| Formula | Space group | System | Theory | Remark | Result |
|---|---|---|---|---|---|
| orthorhombic Ga₂AlP₃ (gallium aluminum phosphide) | Cmc2₁ | (100) plane strained biaxially by +0.8% | GGA-PBEsol | - | volume per atom 20 A^3/atom |
| trigonal Si₂SeCTe₅ | P3m1 | at a pressure of 2 GPa | DFT-LDA | doubtful | near-Fermi-level density of states (DOS, window half-width ≈ 0.2 eV) 0.163 states/eV per atom |
| monoclinic Ti₂Cd₂P₃Cl₃ | C2/m | - | PBE+D3(BJ) | - | CBM effective mass 0.97 m_0 |
| trigonal CdZnTe₂ (cadmium zinc telluride) | P3m1 | under uniaxial strain of -0.75% in the [112̄0] direction | GGA-PBE | - | energy relative to the unstrained structure 0.312 meV/atom; uniaxial tensile stress (negative in compression) -0.339 GPa |